DFT results

Sr₃Ca₃As₄Sb₂ in P6̄2m, hexagonal by r2SCANh -> computed lowest direct bandgap 1.423 eV